First-principles data

Calculations on Mo_3 on NH-terminated TiN(111), NH filling every site of the next N layer (not reacted with the substrate) with DFT-PBEsol (remark: the same calculation in r2SCAN+rVV10 missed its lab check; rests on an intact structure that is metastable against reacting with the surface; an idealized termination) yield an energy of the heaped or upright form less the flat-lying form of -0.42 eV.